Simulation summary

hydroxylated α-quartz SiO₂(0001) (9.7 geminal silanols/nm²), etch step (*O)Si(OH)3 + H2O(g) → *OH + Si(OH)4(g) (H2O breaking the last Si-O back bond; once the site has reacted with 1 H2O), simulation box with 1.44 nm² in-plane area by RPBE//r2SCAN+rVV10 (remark: not checked against measurements; a better way to the gas may need less) → E_des of the gaseous product 0.38 eV